Computed values

According to GGA-PBEsol, monoclinic ZrVNi4 (space group C2/m, No. 12) has a DOS within ~0.2 eV of EF of 0.610 states/eV per atom.
According to GGA-PBEsol, a neutral Ta vacancy in Ta3SiC4 (space group P-43m) (32-atom cell) has a DOS within ~0.4 eV of EF of 0.454 states/eV per atom.
According to LDA, Hf(Zr) in trigonal CaZrO3 (space group P3m1, No. 156) (under +2% of biaxial strain in the (0001) plane (on the ordered crystal's own axes), 1 in 6) (remark: doubtful) has a ΔE_sub of -0.23 eV.
At the rev-vdW-DF2 level, neutral Ge(Sb) in trigonal Ge2SbGaTe5 (space group P3m1, No. 156) (36-atom cell) shows a mean radial shift ⟨Δr⟩ of the defect's first neighbours (negative if inward) of -0.061 Å and a maximum host-atom displacement of 0.150 Å.